Calculated properties

r²SCAN predicts that MgHgZn2Te4 in Fmm2 has a volume of 31.5 Å³ per atom.
r²SCAN gives CsRb2RhO4 in I-4m2 (-3% uniaxial strain along [001]) a volume of 20.3 Å³ per atom.
r²SCAN predicts that Pt6Ga8Si in R-3 has a volume of 16.2 Å³ per atom.
PBEsol gives RhCo7 in Fm-3m ((001) biaxial strain, ε = +4.5%) a volume of 11.2 Å³ per atom.